{"formula": "PtS", "sg": "P42/mmc", "case": "-1% biaxial strain in the (001) plane", "xc": "GW (G0W0 from PBE)", "theoretical Eg [eV]": 1.04, "experiment": "PtS (tetragonal, B17, P42/mmc): band gap 0.64 eV (polycrystal, thermal gap, p-type)"}
{"formula": "tetragonal titanium aluminide (TiAl)", "sg": "P4/nmm", "case": "-0.5% uniaxial strain along [100]", "xc": "DFT (PBEsol)", "theoretical Eg [eV]": 0.00, "experiment": "unstrained TiAl (phase not stated): band gap 0 eV (metallic, no gap)"}
{"formula": "trigonal ordered In₀.₇₅Ga₀.₂₅Se₀.₇₅S₀.₂₅", "sg": "P3m1", "xc": "hybrid DFT (HSE06)", "theoretical Eg [eV]": 1.23}
{"formula": "trigonal Mo1 S3 Se1 Sn1", "sg": "P3m1", "case": "at 6 GPa", "xc": "B3LYP", "theoretical Eg [eV]": 0.00}
{"formula": "Sr3HfTi2O9", "sg": "P4/mmm", "case": "-1% biaxial strain in the (001) plane", "xc": "HSEsol", "theoretical Eg [eV]": 3.11}
{"formula": "tetragonal Te5 Tl2", "sg": "I4/m", "xc": "optB88-vdW", "theoretical Eg [eV]": 0.00}
{"formula": "rhombohedral In2 N4 Sc1 Y1", "sg": "R3̄m", "case": "-4.5% uniaxial strain along [11-20]", "xc": "DFT (PBEsol)", "theoretical Eg [eV]": 1.44}
{"formula": "WMoN2", "sg": "P3m1", "case": "+1.5% biaxial strain in the (0001) plane", "xc": "DFT-LDA", "theoretical Eg [eV]": 0.00}